Calculated properties

Compound  System  Method  Remark  Lower limit of log10 of the uptake-rate ratio Ru(0001)/SiOCH at 150 °C  Lower limit of log10 of the uptake-rate ratio Ru(0001)/SiOCH at 250 °C  Lower limit of log10 of the uptake-rate ratio Ru(0001)/SiOCH at 350 °C  Upper estimate of log10 of the uptake rate on Ru(0001) relative to SiOCH at 150 °C  Upper estimate of log10 of the uptake rate on Ru(0001) relative to SiOCH at 250 °C  Upper estimate of log10 of the uptake rate on Ru(0001) relative to SiOCH at 350 °C
bare Ru(0001) versus methylated amorphous SiO2 (a model of SiOCH), with 2.8 Si-CH3 and 1.4 OH per nm²  initial uptake of (benzene)(1,3-cyclohexadiene)ruthenium after the inhibitor acetic acid (100 Pa; a layer with a one-molecule gap in each cell wherever it stays, which leaves SiOCH with none), precursor at 10 Pa  transition-state theory on r2SCAN+rVV10 (no better than guessing on published processes)  this method missed its lab check on sticking probabilities; first steps on ideal surfaces, not a film's selectivity; one patch of a glass that a learned potential made; the limits are for a further step that takes 1 s or no time; the slab may have a lower form; this approach missed its lab check on selectivity; uptake on Ru(0001) is rough; uptake on SiOCH may be too low  -14.3  -11.3  -9.3  -11.8  -6.8  -3.4